Task: estimate the SevenNet-0 (machine-learned potential) result for neutral Cu at an interstitial site (Cu_i) in ordered AlP0.2As0.4Sb0.4 (R3m, no. 160) (40-atom cell, chemical potentials of the pure elements).
Answer: E_f 0.6 eV

Q: What does GGA-PBEsol give for neutral Li at an interstitial site (Li_i) in ZnBa2N2 (I4/mmm, no. 139) (25-atom cell, chemical potentials of the pure elements)?
A: The E_f is 0.5 eV.

Task: estimate the r²SCAN+D3(BJ) result for a neutral Sb vacancy defect (VSb) (site 2 of 3) in InSb3S2Te4 (P1, no. 1) (30-atom cell, chemical potentials of the pure elements).
Answer: E_f 1.5 eV

Q: What does GGA-PBEsol give for a neutral Se vacancy defect (VSe) (3-fold site) in Sn2SrCs2Se4 (C2/m, no. 12) (27-atom cell, chemical potentials of the pure elements)?
A: The E_f is 2.3 eV.

Q: What does HSE06 hybrid DFT give for a neutral Si antisite on the C site (SiC) (site 4 of 4) in GeSiC (P1, no. 1) (48-atom cell, chemical potentials of the pure elements) (remark: doubtful: it includes the strain energy of another functional's geometry)?
A: The E_f is -0.8 eV.

Q: What does WC give for a neutral Si antisite on the S site (SiS) in Sc3SiS2 (Immm, no. 71) (30-atom cell, chemical potentials of the pure elements) (remark: doubtful: it includes the strain energy of another functional's geometry)?
A: The E_f is 3.1 eV.

Q: What does DFT-LDA give for a neutral Bi vacancy defect (VBi) (site 2 of 2) in Y5SbBi4 (Immm, no. 71) (30-atom cell, chemical potentials of the pure elements) (remark: doubtful: it includes the strain energy of another functional's geometry)?
A: The E_f is 3.4 eV.

Q: What does GGA-PBEsol give for neutral interstitial Zr (Zr_i) in VZrSi2O7 (C2, no. 5) (33-atom cell, chemical potentials of the pure elements)?
A: The E_f is 2.8 eV.